{"compound": "a-In-Zn-O (cation ratio In:Zn = 1:1)", "system": "O atom (bonded to 4 In at 2.16 to 2.22 Å), sample 1, generated by quenching, no defect introduced", "method": "r2SCAN with semicore states", "remark": "such values missed their lab check; a learned potential made the glass", "¹⁷O quadrupole coupling constant (C_Q) [MHz]": -0.86}
{"compound": "amorphous InGaZnO4 of low density (5.24 g/cm³)", "system": "O atom (bonded to 1 In, 1 Ga and 1 Zn at 1.81 to 2.04 Å), defect-free, quenched sample 7", "method": "r2SCAN with semicore states", "remark": "such values missed their lab check; a learned potential made the glass", "¹⁷O quadrupole coupling constant (C_Q) [MHz]": 5.71}
{"compound": "a-In–Ga–Zn–O with cation ratio In:Ga:Zn = 10:1:1", "system": "O atom (bonded to 3 In and 1 Ga at 1.93 to 2.50 Å), sample 3, generated by quenching, no defect introduced", "method": "HSE06 on r2SCAN geometries", "remark": "such values missed their lab check; a learned potential made the glass", "¹⁷O quadrupole coupling constant (C_Q) [MHz]": 3.62}
{"compound": "a-In–Ga–Zn–O with cation ratio In:Ga:Zn = 2:1:1", "system": "O atom (bonded to 1 In, 1 Ga and 1 Zn; 3.33 Å from the defect) at an O vacancy (charge 0; the missing O was bonded to 2 In and 1 Ga; nearest metals In at 1.6 Å, In at 1.8 Å, In at 2.7 Å, Ga at 2.8 Å and Ga at 3.4 Å)", "method": "r²SCAN", "remark": "such values missed their lab check; a learned potential made the glass", "¹⁷O quadrupole coupling constant (C_Q) [MHz]": 5.70, "asymmetry parameter η of the electric field gradient tensor": 0.41}